Calculated properties

At the PBEsol0 level, InN3ScY in Imm2 shows a computed electronic band gap of 2.90 eV.

According to WC, PbSi2N4 in P21/m has a computed electronic band gap of 0.93 eV.

According to HSE06@PBE, CdMg3S3Te in P3m1 (+2% (0001) biaxial strain) has a computed electronic band gap of 1.88 eV.

At the HSE06@PBE level, GaB3P4 in P-43m shows a computed electronic band gap of 1.15 eV.

At the HSE06@PBE level, As2Ga3P in P3m1 (P3m1 atomic arrangement with 17% mixed pairs) shows a computed electronic band gap of 1.35 eV.

At the PW91 level, ideal β-cristobalite GeO2 in Fd-3m shows a computed electronic band gap of 3.09 eV. When GeO2 (rutile, P42/mnm) is measured, the band gap is 4.68 eV.

According to DFT (PBEsol), gallium arsenide in P63/mmc (in the unit cell of AlAs) has a computed electronic band gap of 0.00 eV. Measurements on unstrained GaAs (cubic, F-43m) find a band gap of 1.35 eV.

At the HSE06@PBE level, Hg3MgS6Zn2 in P3m1 shows a computed electronic band gap of 1.22 eV.

At the DFT (PBEsol) level, ordered W0.5Mo0.5 in Pmmm shows a computed electronic band gap of 0.00 eV.

According to PBE0@PBE, STeW in R3m has a computed electronic band gap of 1.52 eV.

According to DFT (PBE), ordered NbP0.5As0.5 in P-6m2 (in the unit cell of Cr2PAs) has a computed electronic band gap of 0.00 eV.

According to r2SCAN meta-GGA, GST124 in R-3m (+1% (0001) biaxial strain) has a computed electronic band gap of 0.00 eV.

According to DFT (PBEsol), ordered In0.5Al0.5Bi in P-4m2 has a computed electronic band gap of 0.00 eV.

At the PW91 level, a two-dimensional structure of ordered ReS0.5Se1.5 shows a computed electronic band gap of 0.00 eV.

According to PBE0, GaO6Sc3 in R3 has a computed electronic band gap of 7.09 eV.

According to DFT (PBE), AgGa2Hf in P4/mmm has a computed electronic band gap of 0.00 eV.